bare Ru(0001) surface, reaction Ru(C6H6)(chd) → Ru(chd)* + C6H6* (Ru(C6H6)(chd) = (benzene)(1,3-cyclohexadiene)ruthenium) at a full inhibitor layer of bis(dimethylamino)dimethylsilane (bound by SiMe2(NMe2)2 → SiC6H17N2* + ½ H2; 1.9 per nm²), in-plane cell area 1.57 nm², pressure of the gas 10 Pa by transition-state theory on r2SCAN+rVV10 (remark: not checked against measurements; from a constrained structure, not a true saddle; the inhibitors move aside, over an unknown barrier; the top may be a constrained point on the way into the layer; with estimated vibrations) -> log10(net TOF / s⁻¹) at 150 °C, without competing reactions -9.7, log10(net TOF / s⁻¹) at 250 °C, without competing reactions -8.3, log10(net TOF / s⁻¹) at 350 °C, without competing reactions -7.3
a-HfO2 (6.7 OH/nm²), reaction O-H* + HfCp(OMe)3 → O-Hf(OMe)3* + CpH (HfCp(OMe)3 = (cyclopentadienyl)trimethoxohafnium) at a full inhibitor layer of (dimethylamino)trimethylsilane (bound by SiMe3(NMe2) + H* → SiC3H9* + C2H7N; 2.5 per nm²), A = 1.19 nm² per cell by r2SCAN+rVV10 (remark: not checked against measurements; one patch of a glass that a learned potential made) -> transition-state level, with the zero of energy at the separated reactants 1.10 eV, ΔE‡ (from the adsorbed state) 2.00 eV, ΔE_TS = E_TS(with inhibitor) − E_TS(without inhibitor), best site on each surface 2.76 eV, energy change of reaction from isolated reactants to adsorbed products 0.89 eV, overall reaction energy, separated reactants to separated products -0.59 eV
bare Cu(111) surface, HfCl4 adsorbed on a full inhibitor layer of pinacolborane (bound by HBpin → BC6H12O2* + ½ H2; 2.7 per nm²), less one molecule per cell,, A = 1.48 nm² per cell by r2SCAN+rVV10 (remark: not checked against measurements; the inhibitors move aside, over an unknown barrier) -> ΔE_ads for the molecularly adsorbed state (negative = stable) -1.62 eV
TiN(111), with a full layer of O in the places of the next N, and H on one O in three, carrying the product of O-H* + Ru(tmm)(CO)3 → O-Ru(CO)3(tmm·H)*, H2 adsorbed, A = 0.93 nm² per cell by transition-state theory on optB88-vdW//r2SCAN+rVV10 (remark: not checked against measurements; the precursor's own reaction is doubtful; the reference surface relaxed to a lower form) -> log10 k_des (k_des in s⁻¹) for desorption of the intact molecule at 150 °C 12.7, log10 k_des (k_des in s⁻¹) for desorption of the intact molecule at 250 °C 12.9, log10 k_des (k_des in s⁻¹) for desorption of the intact molecule at 350 °C 12.9, log10 k_des (k_des in s⁻¹) for desorption of the intact molecule at 450 °C 12.9
NH2-functionalized α-cristobalite SiO2(101) (4.9 groups nm⁻²), reaction N-H* + Hf(NEtMe)4 → N-Hf(NEtMe)3* + HNEtMe (Hf(NEtMe)4 = tetrakis(ethylmethylamido)hafnium), in-plane cell area 1.63 nm², pressure of the gas 10 Pa by transition-state theory on ωB97M-V//r2SCAN+rVV10 (remark: r2SCAN+rVV10 missed its lab check on sticking probabilities; the slab has a lower form; the surface is metastable, as it has a lower form) -> log10(net TOF / s⁻¹) at 150 °C, without competing reactions 0.6, log10(net TOF / s⁻¹) at 250 °C, without competing reactions -0.5, log10(net TOF / s⁻¹) at 350 °C, without competing reactions -1.3, log10(net TOF / s⁻¹) at 450 °C, without competing reactions -1.8
bare Mo(110), reaction [C6H13S]* + MoO2Cl2 → Cl* + [C6H13S]MoO2Cl* at a full inhibitor layer of hexanethiol (bound by HexSH → C6H13S* + ½ H2; 5.9 per nm²), 1.54 nm² cell, gas at 10 Pa by transition-state theory on r2SCAN+rVV10 (remark: not checked against measurements; from a constrained structure, not a true saddle; other bonds change too; the top may be a constrained point on the way into the layer; with estimated vibrations) -> log10(net TOF / s⁻¹) at 250 °C, without competing reactions -16.4, log10(net TOF / s⁻¹) at 400 °C, without competing reactions -12.9, log10(net TOF / s⁻¹) at 550 °C, without competing reactions -10.6
bare W(110), reaction Hf(NMe2)4 → C8H23HfN4* + H* (by C-H scission; Hf(NMe2)4 = tetrakis(dimethylamido)hafnium) at a full inhibitor layer of butanethiol (bound by BuSH → C4H9S* + ½ H2; 6.1 per nm²), less one molecule per cell,, 1.48 nm² cell by rev-vdW-DF2//r2SCAN+rVV10 (remark: not checked against measurements; a product has no bond to the surface, and might desorb; the reference layer relaxed to a lower form) -> energy change of reaction from isolated reactants to adsorbed products 0.52 eV
amorphous Al2O3 with 7.2 OH per nm², bis(acetylacetonato)dioxomolybdenum adsorbed on a full inhibitor layer of acetylacetone (enol) (bound by Hacac + OH* → C5H7O2* + H2O; 3.6 per nm²), less one molecule per cell,, 1.11 nm² cell, gas at 10 Pa by transition-state theory on ωB97M-V//r2SCAN+rVV10 (remark: not checked against measurements; crowded by its periodic images; one patch of a glass that a learned potential made; the slab has a lower form; with estimated vibrations) -> log₁₀ of the equilibrium fractional surface coverage of the undissociated molecule at 250 °C, reactions excluded -3.8
Si(100)-(2×1):NH2,H (one pair per dimer, NH2 confined to one side of the dimer row), reaction N-H* + HfCp(NMe2)3 → N-Hf(C5H5)(NMe2)2* + HNMe2 (HfCp(NMe2)3 = (cyclopentadienyl)tris(dimethylamido)hafnium), in-plane cell area 1.18 nm², pressure of the gas 10 Pa by transition-state theory on ωB97M-V//r2SCAN+rVV10 (remark: r2SCAN+rVV10 missed its lab check on sticking probabilities) -> log10(net TOF / s⁻¹) at 150 °C, without competing reactions -1.8, log10(net TOF / s⁻¹) at 250 °C, without competing reactions -2.4, log10(net TOF / s⁻¹) at 350 °C, without competing reactions -2.8, log10(net TOF / s⁻¹) at 450 °C, without competing reactions -3.1
wz-CoO(0001) with 5.7 bridging OH nm⁻², as a model of the native oxide on cobalt, (1-ethyl-1,4-cyclohexadiene)(ethylbenzene)ruthenium adsorbed, A = 1.40 nm² per cell by r2SCAN+rVV10 (remark: not checked against measurements; crowded by its periodic images) -> ΔE_ads for the molecularly adsorbed state (negative = stable) -1.07 eV
bare Co(0001) surface, reaction CoCp2 → C10H9Co* + H* (by C-H scission; CoCp2 = bis(cyclopentadienyl)cobalt) at a full inhibitor layer of acetic acid (bound by AcOH → C2H3O2* + ½ H2; 6.8 per nm²), in-plane cell area 1.47 nm², pressure of the gas 10 Pa by transition-state theory on r2SCAN+rVV10 (remark: not checked against measurements; an unconfirmed saddle; the inhibitors move aside, over an unknown barrier; with estimated vibrations) -> Arrhenius E_a of the reaction from the adsorbed state at 250 °C 2.58 eV, log10 of the prefactor of the reaction from the adsorbed state in s⁻¹ at 250 °C 11.2, lg(k/s⁻¹) for the reaction starting from the adsorbed state, 250 °C -13.6, log10(k_rev/s⁻¹) at 250 °C 5.9, log10 of the reaction probability per surface collision at 250 °C -27.8
distorted cubic TaN(100), bare, reaction MoO2(acac)2 → C10H13MoO6* + H* (by C-H scission, on the surface's metal atoms; MoO2(acac)2 = bis(acetylacetonato)dioxomolybdenum), A = 1.54 nm² per cell by r2SCAN+rVV10 (remark: not checked against measurements; a structure isn't fully relaxed; its electronic state is in doubt; other bonds change too; the ideal slab's distortion is peculiar to this cell) -> energy change of reaction from isolated reactants to adsorbed products -8.09 eV
amorphous Si3N4 with 4.3 NH2 and 4.3 NH per 100 Å² of surface, HfCl4 adsorbed on a full inhibitor layer of pinacolborane (bound by HBpin + H* → BC6H12O2* + H2; 1.7 per nm²), less one molecule per cell,, A = 1.16 nm² per cell by ωB97M-V//r2SCAN+rVV10 (remark: not checked against measurements; one patch of a glass that a learned potential made; the slab has a lower form) -> ΔE_ads for the molecularly adsorbed state (negative = stable) -2.21 eV